formula	space group	case	theory	theoretical bandgap [eV]
BiYGd	#139	-	DFT (r2SCAN)	0.00
α-strontium metasilicate	-	-0.8% (100) biaxial strain	DFT (PBEsol)	4.70
RuGe2	#12	uniaxial strain ∥ [100]: -0.5%	DFT-LDA	0.00
YHf2N3	I4/mmm	-	hybrid DFT (HSE06)	0.00
Pb3Cd2S2Te3	#160	constrained to the Cd2Hg3S2Te3 lattice	DFT (r2SCAN)	0.00
Cr3V	#225	-	r2SCAN+rVV10	0.00
BiLaCs2S4	#10	-	TPSSh	2.52
CaMg3Sc2Ag6	I4mm	-	GAM	0.00
Ta2WN3	P-62c	on the lattice of Ta2NbN3	HSE03+SOC	0.00
K2SiGeH6	Pm	-	hybrid DFT (HSE06)	2.96
CuLaSeTe	#166	-	hybrid DFT (HSE06)	1.54
Sn3S2Te	#164	constrained to the Pb3S2Te lattice	hybrid DFT (HSE06)	0.19